At the r2SCAN+rVV10 level, the (110) surface of AuPS4 (P-1) (ending in S over S and S) shows a specific surface energy of 0.1 J m-2.

At the DFT (r2SCAN) level, the (010) surface of high-pressure clinoenstatite (magnesium metasilicate) (C2/c, #15) (terminated by MgO2 over MgSi2O2) shows a specific surface energy of 1.1 J m-2.

According to DFT (r2SCAN), the MgHgZn2S4 (001) surface (I-42m, #121) (terminated by a half layer of Zn over 2 S) has a specific surface energy of 0.7 J m-2.

At the DFT (r2SCAN) level, the RbZn4(BO3)3 (001) surface (P2/c, #13) (terminated by a half layer of RbBO over O) shows a specific surface energy of 0.9 J m-2.

According to DFT (r2SCAN), the LaBN2 (010) surface (P-1, #2) (terminated by N over B) has a specific surface energy of 1.4 J m-2.

At the DFT (r2SCAN) level, the titanium (111) surface (Fmmm, #69) (terminated by Ti over Ti) shows a specific surface energy of 1.9 J m-2. In the lab, Ti (phase not stated) shows a mean surface energy of 1.69 J/m² (solid-vapor, at the melting point).

According to DFT (r2SCAN), the SrIr2B2 (001) surface (Fddd, #70) (terminated by Ir over SrB2) has a specific surface energy of 1.9 J m-2.

At the DFT (r2SCAN) level, the Pd5AuGe (100) surface (P4/mmm, #123) (terminated by a half layer of Pd2Au over Pd3Ge) shows a specific surface energy of 1.5 J m-2.

At the DFT (r2SCAN) level, the LaScSi (001) surface (I4/mmm, #139) (terminated by La over Si) shows a specific surface energy of 0.6 J m-2.

At the r2SCAN+rVV10 level, the Pr4N2Te3 (101) surface (Pnma, #62) (terminated by 2 Te over Te) shows a specific surface energy of 0.6 J m-2.

At the DFT (r2SCAN) level, the Ca2ScTaN4 (111) surface (P2/m, #10) (terminated by 2 N over Ca2ScTa) shows a specific surface energy of 0.9 J m-2.

At the DFT (r2SCAN) level, the (010) surface of AsPO5 (P212121) (ending in O over O and As) shows a specific surface energy of 0.8 J m-2.